r²SCAN predicts that CaEu2MoO6 (P21/c) has a volume of 13.4 Å³/atom.